TmPt2Si (Pnma) / DFT (r2SCAN) / temperature coefficient of resistance (TCR) at 300 K 0.36 % per K / 77 K resistivity 10 μΩ cm / lowest 8 nm nanowire resistivity among the three axes at 300 K 65 μΩ cm / electronic mean free path λ at T = 300 K weighted by contribution to the current 4.7 nm / Drude relaxation time at 300 K 10 fs / electronic part of the thermal conductivity at 300 K derived from the electrical resistivity via the W–F law 14 W/(m K)
MgCO3 (P321) / DFT (r2SCAN) / Mg RMS displacement per axis at 0 K 0.052 Å / C RMS displacement per axis at 0 K 0.049 Å / O RMS displacement per axis at 0 K 0.056 Å
MgNiW2O8 (P1), calculated at 600 K / r2SCAN+U / frequency at which the normalised accumulated lattice thermal conductivity reaches 50% 58 cm⁻¹ / frequency at which the normalised accumulated lattice thermal conductivity reaches 90% 254 cm⁻¹
Rb2PtAs2 (Cmcm) / r2SCAN+rVV10 / volume 29.9 Å^3/atom
FeVAsO6 (P42nm), at 300 K / r2SCAN+U / lattice thermal conductivity κL in the a direction 13 W/(m K) / b-direction phonon thermal conductivity kph 13 W/(m K) / lattice thermal conductivity κl in the c direction 15 W/(m K)
LiCo2O4 (P2/m), calculated at 600 K / r2SCAN+U / ω at 50% κph accumulation (100 nm grains) 198 cm⁻¹ / ω at 90% κph accumulation (100 nm grains) 486 cm⁻¹
Cs2CaH4 (I4/mmm) / DFT (r2SCAN) / electronic part of the relative permittivity (εel) 3.02 / ε_ionic 4.78 / optical refractive index 1.74 / optical birefringence 0.013 / normal-incidence reflectance below the band gap 0.073 / electronic contribution to the polarizability 15.7 Å³ per formula unit
ZnScGaO4 (R3m) / DFT (r2SCAN) / highest longitudinal piezoelectric constant e 0.46 C/m² / largest longitudinal piezoelectric charge coefficient 2.8 pC/N / maximum shear piezoelectric coefficient d 5.1 pC/N / magnitude of the hydrostatic piezoelectric coefficient dh 0.3 pC/N / max. longitudinal piezo voltage constant g 22.8 mV m/N / largest electromechanical coupling k_t² 0.5 %